Simulation summary

We ran r2SCAN meta-GGA on monoclinic ordered Sc₀.₅Al₀.₅N [C2/m] (remark: doubtful: it includes the strain energy of another functional's geometry) and found that its E_form is -1.74 eV atom⁻¹.
When In3ScO6 [R3] is calculated with GGA-PBE, the E_form is -2.04 eV atom⁻¹.
We ran PET-MAD-S 1.6 (machine-learned potential) on orthorhombic In₃N₄Y [Pmmm] and found that its E_form is -0.46 eV atom⁻¹.
When cubic Ca₂GaO₆V [Fm3̄m] is calculated with PBE+U, the E_form is -2.74 eV atom⁻¹.